Computed values

Formula; Space group; Case; Theory; Remark; Result
Pr₃Ag₄Sn₄; Immm; (100)-oriented surface, terminated by Pr₃Ag₄Sn₄ over Pr₃Ag₄Sn₄; r2SCAN meta-GGA; -; surface energy γ 1.2 J/m2
Ca₄SiN₄; P2₁/c; missing N atom (VN), site 4e at 0.4 0.53 0.6; r2SCAN with HSE06 band edges; further charges may be stable; "zero-phonon energy for electron capture at a centre of charge +2 1.28 eV; relaxation energy for electron capture in charge state +2 0.46 eV; average vibrational quantum for electron capture by a centre of charge +2 47 meV; lower-bound estimate of the Huang–Rhys parameter S for electron trapping in charge state +2 9.7; classical barrier for electron capture by multiphonon emission at a center of charge +2 0.37 eV; peak emission energy E_em for electron capture at charge +2 (if radiative) 0.82 eV"
LaInTeO₆; P312; (0001)-oriented surface, terminated by a half-occupied layer of La over 3 O, from the bulk band edges; r2SCAN meta-GGA; -; CBM depth below vacuum 1.8 eV
As₂Se₂S; C2/m; As-site Ge (GeAs), site 4i at 0.11 0 0.42, in the growth that favours it most; r2SCAN+rVV10 with HSE06 band edges; -; formation energy for E_F in the middle of the band gap 0.37 eV
Ba₂Bi₂O₅; P2₁/c; (10-1)-oriented surface, terminated by BaO over Bi; r2SCAN meta-GGA; -; calculated surface bandgap E_g 2.33 eV
AgZn₂AlSe₄; I-42m; antisite Ag on the Zn sublattice (AgZn), in the growth that favours it most; r2SCAN with HSE06 band edges; -; formation energy for E_F in the middle of the band gap 0.13 eV
Ag2ZnF5; Cc; (001) surface, ending in F over Ag, from the bulk band edges; HSE06 hybrid DFT; -; CBM depth below vacuum 7.4 eV
Fe5O8; C2/m; (111) surface, ending in O over Fe2O2, O and Fe; r2SCAN meta-GGA; -; mean of the two principal surface stresses (tension positive) -0.2 N/m
V5W3; Cmmm; -; r2SCAN meta-GGA; -; "minimum V–V interatomic distance 2.61 angstrom; d_NN(V–W) 2.61 angstrom"
SnTaO3; C2; O vacancy, site 4c at 0.05 0.33 0.33, in the growth that favours it most; r2SCAN with HSE06 band edges; -; formation energy for E_F in the middle of the band gap 0.24 eV
K₂CdSb(SH)S₃; P-1; (001)-oriented surface, terminated by K over Sb; r2SCAN+rVV10; -; surface energy γ 0.4 J/m2
HfO2; Pca21; Y on Hf's site; r2SCAN with HSE06 band edges; -; "transition level ε(0/-) measured from the VBM 0.81 eV; transition level ε(0/-) measured down from the CBM 5.28 eV"